DFT results

According to ωB97M-V//ωB97X-D3(BJ), the gas-phase ion-pair formation e⁻ + LaCl2(OEt) → LaCl2⁺ + OEt⁻ + e⁻ (remark: not checked against measurements) has a minimum energy thermochemically required for the reaction at 0 K of 9.33 eV. According to DFT (PBEsol), the band of the skeletal bend at CH bonded to two C and Mg (the lower in wavenumber of 2 such; 2 modes per cell) at the reacting site after the step O-SiMe3* + MgCp2 → O-Mg(C5H5)* + Si(C5H5)Me3 (earlier: SiMe3(NMe2) binds at O-H and loses NMe2 as HNMe2) on α-cristobalite SiO2(101) with 4.9 single silanols per nm² (1.6 nm² cell) (remark: not checked against measurements; the product may have lower forms; rough, from few k-points) has an infrared intensity per cell, sum of the two in-plane polarizations of 0.3 km/mol. According to HSE06 on r2SCAN geometries, an O atom (bonded to 1 In, 1 Ga and 1 Zn; 2.75 Å from the defect) at an O vacancy holding one H (charge -1; as H on metal; the missing O was bonded to 1 In, 1 Ga and 2 Zn; nearest metals Zn at 1.9 Å, Zn at 2.0 Å, Ga at 2.2 Å, In at 2.2 Å and Ga at 3.4 Å) in amorphous mixed oxide of indium, gallium and zinc in the atomic proportions 1:4:1 (remark: such values missed their lab check; a learned potential made the glass; metals trap two of the electrons, and in HSE06 such forms are almost never as stable as charge +1; includes a lasting rearrangement of the glass) has a C_Q(¹⁷O) of 4.59 MHz. At the transition-state theory on rev-vdW-DF2//r2SCAN+rVV10 level, the ligand transfer F* + SiCl3(CH3) → Cl* + SiFCl2(CH3), which hands Cl to a top La atom (originally bonded to 9 F) on LaF3(0001) (1.33 nm² cell) (remark: r2SCAN+rVV10 missed its lab check on barriers; other bonds change too; this method's largest rise lies between other states) shows a log10 of the surface reaction rate constant in s⁻¹ at 150 °C, from the adsorbed state of 10.5, a log10 of the surface reaction rate constant in s⁻¹ at 250 °C, from the adsorbed state of 10.9 and a log10 of the surface reaction rate constant in s⁻¹ at 350 °C, from the adsorbed state of 11.2. At the HSE06 hybrid DFT level, a substitutional Au impurity (Au_C) in C [Fd-3m] (charge +1, spin 1, about C3v symmetry, nucleus: C with 4 C at 1.51 to 1.56 Å and 1 Au at 2.52 Å, 2.52 Å from the atom with the most spin, mean of 3 alike) shows a smallest-magnitude principal component of the carbon-13 HFC tensor of -6.22 MHz, an A(¹³C) principal value (second largest in magnitude) of -7.46 MHz, a largest-magnitude principal value of the ¹³C hyperfine tensor of -8.18 MHz and a core contribution to A_iso(¹³C) of 0.64 MHz. According to r2SCAN ΔSCF on r2SCAN+rVV10 geometries, a Cl atom (bonded to Cl) of intact adsorbed Cl2 on pristine (-111) facet of m-HfO2 (surface coverage 0.76 nm⁻²) (remark: not checked against measurements; at best metastable, as a reacted form is lower) has an initial-state Cl 2p3/2 CLS vs Cl bonded to Cl in Cl2(g) of 0.04 eV. At the r2SCAN+rVV10 level, the band of the rock of CH3 bonded to Si (mixed with the bend of OH bonded to two Al; 4 modes per cell) at the reacting site before the step O-H* + O-SiMe2(NMe2)* → (O)2SiMe2* + HNMe2 (earlier: SiMe2(NMe2)2 binds at O-H and loses NMe2 as HNMe2) on hydroxyl-terminated α-Al2O3(0001) (15.3 μ-OH/nm²) (1.4 nm² supercell) (remark: not checked against measurements) shows an IR intensity per cell with the field normal to the surface of 9.1 km/mol. At the DD-PBE0 on HSE06 geometries level, a Ca–Si defect pair (Ca_Y–Si_Y) in cubic O3Y2 (charge -1, spin 1/2, on the Y site with 6 O at a mean 2.28 Å and the Y site with 6 O at a mean 2.28 Å, about C1 symmetry, nucleus: Y with 6 O at 2.22 to 2.68 Å, 3.89 Å from the atom with the most spin) (remark: hardly checked against measurements for such a metal; this charge is never the stable one; the orbital term is left out, and may be large; the isotropic part lacks core polarization) shows an isotropic hyperfine constant a of yttrium-89 of -62.9 MHz and an Y-89 axial HFCC b (A∥ = a_iso + 2b) of -5.12 MHz. At the r2SCAN meta-GGA level, a Ga atom (bonded to 4 O; 3.46 Å from the defect) at interstitial H (charge +1; as a hydroxyl; nearest metals Ga at 2.3 Å, Zn at 2.6 Å, Zn at 2.6 Å, Ga at 3.0 Å and Zn at 3.3 Å) in amorphous Ga-Zn oxide (Ga:Zn = 2:1) (remark: not checked against measurements; a learned potential made the glass; without the cell's charged background, about 0.2 eV higher per unit of positive charge; with the core hole its sign may differ) shows an initial-state contribution to the Ga 1s binding energy shift from the average over Ga atoms in the defect-free film of 0.07 eV and a defect-induced initial-state shift in the Ga 1s binding energy of the same atom of 0.15 eV. According to r2SCAN+rVV10, the band of the symmetric Si-C stretch of CH3 bonded to Si (one mode per cell) at the reacting site before the step O-H* + O-SiMe2(NMe2)* → (O)2SiMe2* + HNMe2 (earlier: SiMe2(NMe2)2 binds at O-H and loses NMe2 as HNMe2) on a-InGaZnO4 with 6.9 surface OH sites per nm² (1.2 nm² supercell) (remark: one small patch, and a learned potential made the glass) has a mean length of the bonds involved in the stretch of 1.857 Å, a bond-parallel Cartesian force constant k_∥ between the two bonded atoms of 15.3 eV/Å² and a participation of the named motion in the band of 66 %. At the PBEsol ΔSCF on r2SCAN+rVV10 geometries level, a Co atom (in C5H5Co; bonded to 5 C, and to 4 Al of the surface) of the adsorbed product of the step Co(C5H5)(CO)* → Co(C5H5)* + CO* (earlier: CoCp(CO)2 dissociates at its bond to CO) on bare Al(111) surface (surface coverage 0.91 nm⁻²) (remark: its lab check passed, but had no case like this; its calibration, in a metal, may not carry over; the product may have lower forms; less sure for a transition metal in a compound) shows a BE(Co 2p3/2) relative to the Fermi edge with single-line experimental calibration of 778.56 eV. At the transition-state theory with Eckart tunneling on PBE0-D3(BJ)//ωB97X-D3(BJ) level, the vapor-phase exchange reaction [Co(acac)2] + BCl3 → [Co(acac)Cl] + BCl2OC(CH3)(CHC(CH3)(O)) (acac: acetylacetonate) (remark: not checked against measurements; overstated, as the saddle lies below the reactants) shows a common logarithm of the high-pressure limiting rate coefficient in cm³ molecule⁻¹ s⁻¹ at 100 °C of -11.8, a common logarithm of the high-pressure limiting rate coefficient in cm³ molecule⁻¹ s⁻¹ at 200 °C of -12.4, a common logarithm of the high-pressure limiting rate coefficient in cm³ molecule⁻¹ s⁻¹ at 300 °C of -12.8 and a common logarithm of the high-pressure limiting rate coefficient in cm³ molecule⁻¹ s⁻¹ at 400 °C of -13.1. At the PBEsol on HSE06 geometries level, B on Mg's site next to Na on Mg's site in MgO [Fm-3m] (charge +1, spin 1/2, about C1 symmetry, nucleus: O with 6 Mg at 2.10 to 2.17 Å, 2.68 Å from the atom with the most spin) shows a ¹⁷O Fermi contact term of -9.94 MHz, a ¹⁷O anisotropic hfi parameter (A∥ − a)/2 of -22.2 MHz, a C_Q(¹⁷O) of -2.36 MHz and a site spin magnetisation (Voronoi-cell integration) of 0.143 electrons. At the r2SCAN meta-GGA level, F on the O site (F_O) in N2OSi2 [Cmc21] (μ_tot(q = +1) = 0 μB, μ_tot(q = 0) = 1 μB) (remark: one charge is never the lowest (negative U); one vibration describes it poorly; from an extrapolated curve; such values missed their lab check) shows a Huang–Rhys factor for lattice relaxation after the charge-state change +1 → 0, evaluated in charge state 0 of 75. At the transition-state theory on HSE06-D3(BJ)//r2SCAN+rVV10 level, the ligand transfer F* + HBr → Br* + HF, which hands Br to a top Sn atom (originally bonded to 5 O and 1 F) on surface-fluorinated rutile-type SnO2(110) with an areal F density of 9.3 nm⁻² (surface unit cell of 1.29 nm²) (remark: r2SCAN+rVV10 missed its lab check on barriers; sensitive to the slab's thickness) shows a log10 r (r in s⁻¹ per free site) from the gas phase at 1 Torr, 150 °C of -5.0, a log10 r (r in s⁻¹ per free site) from the gas phase at 1 Torr, 250 °C of -3.6, a log10 r (r in s⁻¹ per free site) from the gas phase at 1 Torr, 350 °C of -2.7, a log10 of the surface reaction rate constant in s⁻¹ at 150 °C, from the adsorbed state of 0.6, a log10 of the surface reaction rate constant in s⁻¹ at 250 °C, from the adsorbed state of 2.7 and a log10 of the surface reaction rate constant in s⁻¹ at 350 °C, from the adsorbed state of 4.1. At the rev-vdW-DF2 level, the Mg_4 cluster supported on bare rutile TiO2(110) (not reacted with the substrate) (remark: the same calculation in r2SCAN+rVV10 missed its lab check; depends on the slab's thickness) shows a flat-lying to heaped or upright conversion energy of 0.75 eV. At the r2SCAN + one-dimensional multiphonon theory with HSE06 coupling level, Au on the Ga site (Au_Ga) in zinc-blende AsGa [F-43m] (μ_tot(q = -1) = 1 μB, μ_tot(q = -2) = 0 μB) (remark: from an extrapolated curve; other routes probably dominate; such values missed their lab check badly, and real capture can be far faster) shows a direct multiphonon-emission cross section for valence-band hole capture at 300 K, q = -2 of 9.6e-22 cm². According to LAK on r2SCAN geometries, an O atom (bonded to 1 In, 1 Ga and 2 Zn; 3.08 Å from the defect) at an O vacancy with one H 2.9 Å away (charge -1; as H on metal; the missing O was bonded to 2 In, 1 Ga and 1 Zn; the metals nearest to the vacant site are Ga at 1.6 Å, In at 1.9 Å, Zn at 2.3 Å, In at 2.3 Å and Zn at 3.0 Å) in amorphous mixed oxide of indium, gallium and zinc in the atomic proportions 2:1:1 (remark: such values missed their lab check; a learned potential made the glass; it may ionize in a larger cell; metals trap two of the electrons, and in HSE06 such forms are almost never as stable as charge +1) has a C_Q(¹⁷O) of 2.48 MHz. At the r2SCAN+rVV10 level, nitrogen-doped γ-InSe, R3m, with N substituting for 2% of the Se atoms (3.4×10²⁰ /cm³) (bulk layered crystal, periodic array of neutral dopants, site beside 3 In (in its layer's lower half, along z), at the undoped r2SCAN+rVV10 lattice, a competing form, moved to the site beside 3 In (in its layer's upper half, along z), site symmetry 3m) (remark: not checked against measurements) shows an energy with respect to the energetically favoured geometry of site symmetry 3m of 0.00 eV, a mean NN distance d_NN of N of 2.138 Å, a distance of N from the ideal lattice position of 0.68 Å and a mag. moment/dopant of 0.97 μ_B. At the PW6B95-D3(BJ)//ωB97X-D3(BJ) level, the reactant complex of the gas-phase ligand exchange VOCl3 + AlH(CH3)2 → VH(O)Cl2 + Al(CH3)2Cl (singlet) (remark: not checked against measurements) shows an enthalpy minus the summed enthalpies of the isolated reactants, all at 298 K of -85.9 kJ mol⁻¹. At the LAK on r2SCAN geometries level, an O atom (bonded to 4 Zn; 3.14 Å from the defect) at an O vacancy (charge 0; the missing O was bonded to 2 In and 2 Zn; nearest metals Zn at 1.7 Å, In at 1.9 Å, In at 2.3 Å, Zn at 2.3 Å and Zn at 2.9 Å) in amorphous In-Zn oxide (In:Zn = 1:5) (remark: such values missed their lab check; a learned potential made the glass; it may ionize in a larger cell) shows a C_Q(¹⁷O) of 3.91 MHz. At the RPBE level, the Ru(0001)/bcc Ta(110) CSL heterointerface containing Ge (1 solute per 0.76 nm², 6:5 surface unit cell match, twist angle 19.5°, Ta strain 0.2% and -1.8%) (remark: the same calculation in r2SCAN missed its lab check; an idealized interface, with no sites tried inside the Ta; the conductor would break within itself first) shows a ΔW_sep per solute atom (Rice-Wang), solute on the Ru fracture surface, negative for embrittlement of -1.10 eV. At the r2SCAN meta-GGA level, the Mn_Cu-C_i pair in Al2Cu [I4/mcm] (θ-type cell of 96 sites, r = 2.15 Å, 2 common host neighbours, 4 Al around C) (remark: the functionals find different magnetic states) shows a local magnetic moment on Mn of 2.78 μ_B and a local magnetic moment on C of 0.01 μ_B. According to harmonic transition-state theory on r2SCAN+rVV10//rev-vdW-DF2, the reaction AlH(iPr-amd)* → AlH* + iPr-amd* on Al-terminated Ni2Al3(10-11) (iPr-amd: N,N'-diisopropylacetamidinate) (remark: the same calculation in rev-vdW-DF2 missed its lab check on barriers) has a lg(k_fwd/s⁻¹) at 200 °C of -2.1, a lg(k_fwd/s⁻¹) at 300 °C of 0.6, a lg(k_fwd/s⁻¹) at 400 °C of 2.5 and a common logarithm of the rate constant of the back reaction in s⁻¹ per site, at 300 °C and unit coverages of -1.9.